Calculated properties

[r2SCAN+rVV10] LiBaSb (space group P63/mmc, No. 194): compression modulus = 34 GPa
[DFT-r2SCAN] IrZnIn (space group Pmmm, No. 47): ρλ figure of merit along the worst transport axis = 16.0 ×10⁻¹⁶ Ω m²